Computed values

V3PtN (space group Pm-3m) / BEEF-vdW / lowest zone-center optical phonon frequency (negative if imaginary) 145.0 cm-1
Ag<sub>7</sub>Pb<sub>3</sub> (space group #12) / GGA-PBEsol / lowest zone-center optical phonon frequency (negative if imaginary) 34.88 cm-1
RuCrAs2 (space group Pmc21) / SevenNet-0 (machine-learned potential) / lowest zone-center optical phonon frequency (negative if imaginary) 77.25 cm-1
RuCuAl3 (space group I4mm) / PET-OMat-S (machine-learned potential) / lowest zone-center optical phonon frequency (negative if imaginary) 132.9 cm-1
SnSb<sub>2</sub>Se<sub>2</sub>Te<sub>2</sub> (space group #44) / PET-MAD-S 1.6 (machine-learned potential) / lowest zone-center optical phonon frequency (negative if imaginary) -108.4 cm-1
Sn<sub>2</sub>SSe<sub>3</sub> (space group #8) / rVV10 / lowest zone-center optical phonon frequency (negative if imaginary) 41.75 cm-1
CBrN (space group #129), P = 0.5 GPa / rVV10 / lowest zone-center optical phonon frequency (negative if imaginary) 68.39 cm-1
RbNaRhF<sub>6</sub> (space group #149) / HISS / lowest zone-center optical phonon frequency (negative if imaginary) -240.9 cm-1
ZnAuSb (space group #186) / MACE-MPA-0 (machine-learned potential) / lowest zone-center optical phonon frequency (negative if imaginary) 25.32 cm-1
Sn<sub>2</sub>Ge<sub>2</sub>Pb<sub>3</sub> (space group #160) / PET-OMAD-S (machine-learned potential) / lowest zone-center optical phonon frequency (negative if imaginary) 14.74 cm-1
LiScRhSb (space group #216) / HSE / lowest zone-center optical phonon frequency (negative if imaginary) 159.5 cm-1
VFeCoGe (space group #99) / GGA-PBEsol / lowest zone-center optical phonon frequency (negative if imaginary) 153.8 cm-1